Calculated properties

1. a-InGaZnO4 cooled at a rate of 3 × 10¹² K/s, O atom (bonded to 3 In and 1 Zn; 3.47 Å from the defect) at an O vacancy holding one H (charge -1; as H on metal; the missing O was bonded to 1 In, 1 Ga and 2 Zn; nearest metals Ga at 1.7 Å, Zn at 1.9 Å, In at 2.4 Å, Zn at 2.5 Å and Ga at 3.5 Å): HSE06 on r²SCAN geometries (remark: such values missed their lab check; a learned potential made the glass; it may ionize in a larger cell; metals trap two of the electrons, and in HSE06 such forms are almost never as stable as charge +1) quadrupole coupling C_Q of ¹⁷O 2.49 MHz